Computed values

At the HSE level, a neutral Pt-on-Se antisite (site 2 of 3) in a sheet of PtTa2Se6 (27-atom cell, from the pure elements) (remark: doubtful: it includes the strain energy of another functional's geometry) shows a formation energy of 1.73 eV.
According to GGA-PBEsol, the neutral point defect V_N (next to 1 Nb and 5 W) in NbWCN (Cm) (24-atom supercell, referenced to the pure elements) has a formation energy of 4.05 eV.
At the HSE level, the neutral point defect Kᵢ in KNa₂SbCl₆ (R3) (30-atom supercell, referenced to the pure elements) (remark: doubtful: it includes the strain energy of another functional's geometry) shows a formation energy of -0.50 eV.
According to DFT-LDA, the neutral point defect Taᵢ in Ba₃Sc₂TaO₉ (P-3m1) (30-atom supercell, referenced to the pure elements) (remark: doubtful: it includes the strain energy of another functional's geometry) has a formation energy of 0.11 eV.
At the PET-OMat-S (machine-learned potential) level, a neutral Fe vacancy (site 1 of 2) in UFe8Al4 (C2/m) (26-atom cell, from the pure elements) shows a formation energy of 1.81 eV.
At the r²SCAN level, the neutral point defect V_Co (site 1 of 4) in WCo₄NiSi₉ (R3m) (45-atom supercell, referenced to the pure elements) shows a formation energy of 2.58 eV.
At the r2SCAN+rVV10 level, the neutral point defect V_N (site 1 of 2) in Sc₂N (R-3m) (nitrogen-rich, 24 atoms/cell) shows a formation energy of 5.15 eV.
According to r2SCAN+D3(BJ)-ATM, the neutral point defect Oᵢ in InAl₂BP₄ (R3m) (32-atom supercell, referenced to the pure elements) has a formation energy of -3.70 eV.
At the HSE level, the neutral point defect Znᵢ in Sr₄Zn (I4/mmm) (zinc-rich, 25 atoms/cell) (remark: doubtful: it includes the strain energy of another functional's geometry) shows a formation energy of 0.25 eV.
At the DFT-LDA level, the neutral point defect V_Ga (site 6 of 6) in Ga₆P₂AsSb₃ (P1) (24-atom supercell, referenced to the pure elements) (remark: doubtful: it includes the strain energy of another functional's geometry) shows a formation energy of 2.30 eV.
According to HSE, a neutral C vacancy in Zr3NbC2N2 (P-6m2) (32-atom cell, from the pure elements) (remark: doubtful: it includes the strain energy of another functional's geometry) has a formation energy of 0.77 eV.
According to r2SCAN+D3(BJ), the neutral point defect Vac_V in VSnS₃Te (P3m1) (24-atom supercell, referenced to the pure elements) (remark: doubtful: the cell, or its vacuum, may be too small for this result) has a formation energy of 3.06 eV.
According to r2SCAN+rVV10, the neutral point defect Rbᵢ in Rb₂Mn₃Se₄ (Ibam) (36-atom supercell, referenced to the pure elements) (remark: not the ground state; doubtful: it includes the strain energy of another functional's geometry) has a formation energy of 1.05 eV.
At the rMS-RPBEl level, a neutral Na vacancy in NaIrPb2O6 (R3) (40-atom cell, from the pure elements) (remark: doubtful: it includes the strain energy of another functional's geometry) shows a formation energy of 2.93 eV.
At the r2SCAN+SOC level, the neutral point defect Zn_Al in BaPdZnAl (R3m) (32-atom supercell, referenced to the pure elements) shows a formation energy of 0.28 eV.
At the HSE06+D3(BJ) level, the neutral point defect Sn_S in TaSnSSe₃ (P3m1) (24-atom supercell, referenced to the pure elements) (remark: doubtful: it includes the strain energy of another functional's geometry) shows a formation energy of 2.11 eV.
At the r²SCAN level, the neutral point defect V_Si (site 3 of 9) in silicon (P2₁/m) (36-atom supercell, referenced to the pure elements) (remark: doubtful: the cell, or its vacuum, may be too small for this result) shows a formation energy of 3.11 eV.
At the PET-OMat-S (machine-learned potential) level, the neutral point defect Ga_P (next to 2 Al and 2 Ga) in Ga₃AlP₃As (Pm) (32-atom supercell, referenced to the pure elements) shows a formation energy of 2.85 eV.
At the PET-OMat-S+D3(BJ) (machine-learned potential) level, the neutral point defect V_S (site 1 of 2) in SrCu₂GeS₄ (P3₂21) (24-atom supercell, referenced to the pure elements) shows a formation energy of 2.29 eV.
At the GGA-PBEsol level, the neutral point defect Cu_Se in Cs₄KCuO₂Se (P4/mmm) (36-atom supercell, referenced to the pure elements) shows a formation energy of 4.71 eV.
At the MACE-MPA-0 (machine-learned potential) level, the neutral point defect V_Ga (site 1 of 7) in Ga₇P₃AsSb₃ (Cm) (42-atom supercell, referenced to the pure elements) shows a formation energy of 1.18 eV.
According to rVV10, a neutral Al-on-Se antisite in AlSeAt (C2/m) (36-atom cell, from the pure elements) has a formation energy of 3.64 eV.
According to r2SCAN+D3(BJ)-ATM, the neutral point defect V_Mg (6-fold site) in Mg₃ZnSn₂O₈ (Imm2) (28-atom supercell, referenced to the pure elements) has a formation energy of 9.12 eV.
At the MACE-MPA-0+D3(BJ) (machine-learned potential) level, the neutral point defect Hᵢ in Cs₂BeO₂ (C2/m) (30-atom supercell, referenced to the pure elements) shows a formation energy of -0.22 eV.
At the r²SCAN level, the neutral point defect Na_K in KNaSmNbO₅ (P4/nmm) (36-atom supercell, referenced to the pure elements) (remark: doubtful: the cells may be in different spin or electronic states, so their differences needn't come from the stated change) shows a formation energy of 0.29 eV.
According to r2SCAN+SOC, the neutral point defect Gaᵢ in Ga₃Al₄P₂As₅ (R3m) (56-atom supercell, referenced to the pure elements) (remark: doubtful: it includes the strain energy of another functional's geometry) has a formation energy of 3.46 eV.
At the r2SCAN+D3(BJ) level, the neutral point defect V_Te (site 1 of 3) in Sb₂SeTe₂ (P-1) (30-atom supercell, referenced to the pure elements) (remark: doubtful: it includes the strain energy of another functional's geometry) shows a formation energy of 1.41 eV.
According to MACE-MPA-0 (machine-learned potential), the neutral point defect V_Al (next to 10 Al and 2 Cr) in CrAl₇ (Fm-3m) (aluminum-rich, 32 atoms/cell) has a formation energy of 0.85 eV.
According to GGA-PBEsol, the neutral point defect V_Al (12-fold site) in CaPd₄Al₆ (P-6m2) (33-atom supercell, referenced to the pure elements) has a formation energy of 1.99 eV.
At the HSE level, the neutral point defect V_Zr (3-fold site) in Zr₄GaN₃ (P6₃/mmc) (48-atom supercell, referenced to the pure elements) (remark: doubtful: it includes the strain energy of another functional's geometry) shows a formation energy of 3.73 eV.
At the r2SCAN+rVV10 level, the neutral point defect Se_Cu in CuMn₂Se₄ (Fd-3m) (28-atom supercell, referenced to the pure elements) (remark: doubtful: it includes the strain energy of another functional's geometry) shows a formation energy of 1.81 eV.
At the HSE level, the neutral point defect V_Se in Sc₄Sb₃Se (Pmm2) (32-atom supercell, referenced to the pure elements) (remark: doubtful: it includes the strain energy of another functional's geometry) shows a formation energy of 4.87 eV.